Calculated properties

formula  symmetry  system  functional  remark  magnetic moment [Bohr magnetons per atom]  experimental value
FeMn₃B₃C  Pm, No. 6  under biaxial strain of +2.4% in the (001) plane  TASK  -  1.2  -
VPd3  Pm-3m  spins parallel  DFT (r2SCAN)  -  0.4  -
B20 manganese monosilicide  P2₁3, No. 198  under biaxial strain of -1% in the (110) plane  DFT-PBEsol  -  0.4  unstrained MnSi (B20, P213): saturation moment per atom 0.2 μB (spontaneous moment per Mn; helimagnetic in zero field)
FeCuBa₂O₃S  P4/nmm, No. 129  under biaxial strain of -2.4% in the (100) plane  DFT (r2SCAN)  -  0.6  -
TiNiSi-type CoMnSi  -  -  DFT (r2SCAN)  -  1.3  -
AlRh₃Gd₂  R-3m, No. 166  -  rVV10+U  -  2.4  -
SnVW₂S₈  Imm2, No. 44  under biaxial strain of -2.25% in the (010) plane  HSE06+D3(BJ)  doubtful: the cells may be in different spin or electronic states, so their differences needn't come from the stated change  0.1  -
VMnNi2  I4/mmm  -  DFT-PBEsol  doubtful  0.5  -
CmO2  Fm-3m  -  HSE03  -  2.0  -
CoIr₅  Amm2, No. 38  moments aligned ↑↑↓↓  DFT-PBEsol  doubtful  0.0  -
Ti2Mn4Al3  P-3m1  -  SCAN  -  0.3  -
Fe2PtAl3  P4/mmm  -1% uniaxial strain along [100]  SOGGA  -  0.1  -
Rh₃Mn₂Ge  P6₃/mmc, No. 194  -  hybrid DFT (HSE06)  not the ground state  1.5  -
In₂Ce₂La  Imm2, No. 44  uniaxial strain ε = +1.6% along [100]  DFT-PBEsol  -  0.3  -
FeCo2Ni  P2/m  -  DFT (r2SCAN)  -  1.7  -
AuNi₉Sb₂  P4/mmm, No. 123  -  DFT (r2SCAN)  -  0.1  -
Ni3Co2  Cmmm  -  DFT-PBEsol  -  1.1  -
Ga₃Mn₂  P4/m, No. 83  AFM, alternating (001) planes  MGGAC  -  0.0  -
Mn₃PdPt₂  P3m1, No. 156  ferromagnetically ordered  vdW-DF-C09  -  1.6  -
Al₂CoPt₂MnTi₂  P-4m2, No. 115  -  DFT (LDA)  -  0.0  -
CuZnGa₂In₂O₈  Pm, No. 6  uniaxial ε_[010] = +2%, ε⊥ = 0  DFT-PBEsol  -  0.1  -
URuGa5  P4/mmm  -  DFT-PBEsol  not the ground state  0.2  -
awaruite (FeNi₃)  -  under biaxial strain of +1.5% in the (111) plane  PBEsol+SOC  -  1.2  unstrained Fe0.25Ni0.75 (Pm-3m): saturation moment per atom 1.22 μB (single crystal, 300 K, atomically ordered, volume magnetization)
NiCo₄RuAl₄  P4/mmm, No. 123  -  DFT-PBEsol  doubtful  0.2  -